Ga2AlP3 (I-4m2), (100) surface, 3.9 Å film; HSE06@PBE; ionization potential (IP): 6.22 eV
tantalum vanadium niobium oxide TaVNb₂O₁₀ (Pm); HSE06; calculated Eg: 2.73 eV
MnP (Pnma), (100) surface, 10.3 Å film; PBE; DOS near EF (about ±0.2 eV): 0.627 states/eV per atom; degree of spin polarisation around EF: -14.19 %; largest local spin magnetic moment μ_spin: 2.598 Bohr magnetons
SnSi5C6 (Cm), neutral C vacancy (site 5 of 6), 24-atom cell; PBEsol (remark: doubtful); total spin magnetic moment of the cell: 0.179 Bohr magnetons; largest local spin magnetic moment μ_spin: 0.032 Bohr magnetons
galena (lead(II) sulfide), neutral Pb vacancy (V_Pb), Pb-rich environment, 32 atoms per supercell; PBE; E_form: 2.37 eV
dhcp Co (P63/mmc), (0001) surface, 14.1 Å film; LDA; DOS near EF (about ±0.2 eV): 0.930 states/eV per atom; degree of spin polarisation around EF: -63.60 %; largest local spin magnetic moment μ_spin: 1.705 Bohr magnetons
NaLiHg intermetallic (P-6m2), Cu incorporated on the Li sublattice (Cu_Li), sublattice concentration 1/12; PBE; DOS near EF (about ±0.4 eV): 0.463 states/eV per atom
(110) zinc-blende cadmium telluride surface (F-43m), d_slab = 11.7 Å; LDA; calculated Eg: 1.06 eV; vs experiment: bulk CdTe (F-43m): band gap 1.5 eV (bulk)
SiGeO4 (C2221); HSE06 (remark: doubtful: it includes the strain energy of another functional's geometry); ΔH_mix relative to SiO₂ (P41212) and GeO₂ (P41212): 10.73 meV per atom
hafnium vanadium oxide HfV₃O₈ (Pmmm); PBEsol; volume: 10.4 Å3/atom
hafnium titanium nitride HfTiN (Cmmm); SevenNet-l3i5 (machine-learned potential); E_f: -1.30 eV per atom
indium copper oxide InCu₇O₄ (P2/m), N incorporated on the O sublattice (N_O) (4-fold site), sublattice concentration 1/8; SevenNet-l3i5 (machine-learned potential); substitution energy E_sub: 2.48 eV
(11-20) PbSnSSe surface (R3m), d_slab = 8.4 Å; PBEsol; average nearest-neighbour interatomic distance: 2.695 angstrom; film thickness (nucleus to nucleus): 6.459 angstrom; shortest interatomic contact: 2.626 angstrom
(10-10) C14 SrMg₂ surface (P6₃/mmc), d_slab = 16.8 Å; PBE; average nearest-neighbour interatomic distance: 3.331 angstrom; film thickness (nucleus to nucleus): 15.05 angstrom; shortest interatomic contact: 3.135 angstrom
TiGeO4 (Cmmm), (010) surface, 16.3 Å film; PBE; specific surface energy: 0.83 J/m2
D03-ordered triiron aluminide, In incorporated on the Al sublattice (In_Al), sublattice concentration 1/8; r2SCAN (remark: doubtful: the average over energy may be far from the value at the Fermi level itself, and can even change the other way); DOS near EF (about ±0.4 eV): 0.737 states/eV per atom; degree of spin polarisation around EF: -53.42 %